Calculated properties

We ran LAK + Landauer transport on the Si-doped Σ9 (114)[1-10] symmetric tilt grain boundary in bcc Mo (on Mo sites, solute coverage 2.37 atoms/nm²) (remark: the same calculation in r2SCAN missed its lab check on pure metals' clean boundaries; may not be converged) and found that its specific resistance added to the clean boundary's is -0.053 fΩ m², its specific resistance is 0.903 fΩ m², its mean electron reflection probability is 51.7 % and its Landauer conductance per area is 0.5724 ×10¹⁵ S/m².
When C at the Σ9 symmetric tilt GB in fcc Cu with boundary plane (221) and tilt axis [1-10] (interstitial solute, areal density 1.3 nm⁻²) is calculated with PBEsol + Landauer transport (remark: the same calculation in r2SCAN missed its lab check on pure metals' clean boundaries), the specific resistance added to the clean boundary's is 0.071 fΩ m², the specific resistance is 0.317 fΩ m², the mean electron reflection probability is 26.5 % and the Landauer conductance per area is 0.8373 ×10¹⁵ S/m².
We ran r2SCAN + Landauer transport on the CsCl-type NiAl Σ75 (3 -4 0)/(2 -11 10) asymmetric grain boundary (52.2°) decorated with C interstitials (site ranked 56 of 108 by stability with a machine-learned interatomic potential (1 = most stable), 0.81 solute atoms/nm²) (remark: this method missed its lab check on pure metals' clean boundaries; may not be converged) and found that its specific resistance added to the clean boundary's is 0.138 fΩ m², its specific resistance is 0.860 fΩ m², its mean electron reflection probability (incident from the (3 -4 0) grain) is 46.7 %, its mean electron reflection probability (incident from the (2 -11 10) grain) is 47.2 % and its Landauer conductance per area is 0.5463 ×10¹⁵ S/m².
When F solute at the fcc Rh Σ7 (321)[-111] STGB (on Rh sites, solute coverage 3.7 atoms/nm²) is calculated with PBEsol + Landauer transport (remark: the same calculation in r2SCAN missed its lab check on pure metals' clean boundaries; the solute changed the boundary's structure; may not be converged), the specific resistance added to the clean boundary's is 0.095 fΩ m², the specific resistance is 0.602 fΩ m², the mean electron reflection probability is 58.0 % and the Landauer conductance per area is 0.9637 ×10¹⁵ S/m².
We ran r2SCAN + Landauer transport on interstitial F at the Σ11 (113)[1-10] symmetric tilt grain boundary in L12 Al3Sc (1.81 at/nm² of solute) (remark: this method missed its lab check on pure metals' clean boundaries; may not be converged) and found that its specific resistance added to the clean boundary's is -0.26 fΩ m², its specific resistance is 1.47 fΩ m², its mean electron reflection probability is 45.8 % and its Landauer conductance per area is 0.3106 ×10¹⁵ S/m².
When H segregated to the Σ11 (113)[1-10] symmetric tilt GB in face-centred cubic Ir (interstitial solute, areal density 2.72 nm⁻²) is calculated with LAK + Landauer transport (remark: the same calculation in r2SCAN missed its lab check on pure metals' clean boundaries; may not be converged), the specific resistance added to the clean boundary's is 0.005 fΩ m², the specific resistance is 0.304 fΩ m², the mean electron reflection probability is 37.9 % and the Landauer conductance per area is 1.247 ×10¹⁵ S/m².
We ran LAK + Landauer transport on N solute at the hcp Ru (21-31) twin boundary (interstitial solute, areal density 1.07 nm⁻²) (remark: the same calculation in r2SCAN missed its lab check on pure metals' clean boundaries; may not be converged) and found that its specific resistance added to the clean boundary's is 0.043 fΩ m², its specific resistance is 0.821 fΩ m², its mean electron reflection probability is 55.5 % and its Landauer conductance per area is 0.6763 ×10¹⁵ S/m².
When a symmetric Σ9 (221)[1-10] tilt boundary with S-for-Al substitution in RuAl (CsCl prototype) (1.25 at/nm² of solute) is calculated with PBEsol + Landauer transport (remark: the same calculation in r2SCAN missed its lab check on pure metals' clean boundaries; may not be converged), the specific resistance added to the clean boundary's is 0.049 fΩ m², the specific resistance is 0.868 fΩ m², the mean electron reflection probability is 54.4 % and the Landauer conductance per area is 0.6273 ×10¹⁵ S/m².
When Mo-site Sn in the (112)[1-10] symmetric tilt GB of MoSi2 (C11b) (1.22 at/nm² of solute) is calculated with r2SCAN + Landauer transport (remark: this method missed its lab check on pure metals' clean boundaries; may not be converged; sensitive to the cell, as the crystal has few channels), the specific resistance added to the clean boundary's is -5.2 fΩ m², the specific resistance is 9.64 fΩ m², the mean electron reflection probability is 55.6 % and the Landauer conductance per area is 0.05765 ×10¹⁵ S/m².
We ran LDA + Landauer transport on Mn_Cu substitution at the (101)[010] STGB in θ-CuAl2 (1.08 at/nm² of solute) (remark: the same calculation in r2SCAN missed its lab check on pure metals' clean boundaries; a lower structure of the clean boundary exists; the solute hardly binds there; the solute's site lies off the boundary plane; what a magnetic solute adds depends strongly on the functional; the functionals differ on the solute's moment; may not be converged) and found that its specific resistance added to the clean boundary's is 0.131 fΩ m², its specific resistance is 0.758 fΩ m², its mean electron reflection probability is 43.8 % and its Landauer conductance per area is 0.5772 ×10¹⁵ S/m².
We ran LAK + Landauer transport on (110)-twinned MnP-type NiSi with Ni replaced by S at the twin boundary (2.94 at/nm² of solute) (remark: the same calculation in r2SCAN missed its lab check on pure metals' clean boundaries; may not be converged) and found that its specific resistance added to the clean boundary's is 0.77 fΩ m², its specific resistance is 1.95 fΩ m², its mean electron reflection probability is 54.0 % and its Landauer conductance per area is 0.2762 ×10¹⁵ S/m².
We ran PBEsol + Landauer transport on the N interstitial at a (113) twin boundary in C54-phase TiSi2 (solute loading 2.79 atoms nm⁻², a the shortest axis, c the longest) (remark: the same calculation in r2SCAN missed its lab check on pure metals' clean boundaries; may not be converged) and found that its specific resistance added to the clean boundary's is 0.27 fΩ m², its specific resistance is 1.93 fΩ m², its mean electron reflection probability is 53.7 % and its Landauer conductance per area is 0.2779 ×10¹⁵ S/m².
When the carbon-containing Σ = 7 (321)[-111] symmetrical tilt boundary in body-centred cubic W (interstitial solute, areal density 1.06 nm⁻²) is calculated with LAK + Landauer transport (remark: the same calculation in r2SCAN missed its lab check on pure metals' clean boundaries; may not be converged), the specific resistance added to the clean boundary's is -0.010 fΩ m², the specific resistance is 1.37 fΩ m², the mean electron reflection probability is 49.8 % and the Landauer conductance per area is 0.3645 ×10¹⁵ S/m².
We ran PBEsol + Landauer transport on interstitial oxygen in the asymmetric Σ17 (1 -5 5)/(-7 -1 1) boundary with 61.9° misorientation in fluorite-structured CoSi2 (site ranked 3 of 77 by stability with a machine-learned interatomic potential (1 = most stable), 0.99 solute atoms/nm²) (remark: the same calculation in r2SCAN missed its lab check on pure metals' clean boundaries; may depend on the cell's size; may not be converged) and found that its specific resistance added to the clean boundary's is -0.32 fΩ m², its specific resistance is 2.53 fΩ m², its mean electron reflection probability (incident from the (1 -5 5) grain) is 67.2 %, its mean electron reflection probability (incident from the (-7 -1 1) grain) is 66.9 % and its Landauer conductance per area is 0.2647 ×10¹⁵ S/m².